{"formula": "gas-phase dissociation Ir(EtCp)(C2H4) → Ir(EtCp) + C2H4", "xc": "r2SCAN-D4//ωB97X-D3(BJ)", "remark": "not checked against measurements", "bond cleavage energy at 0 K [eV]": 3.04}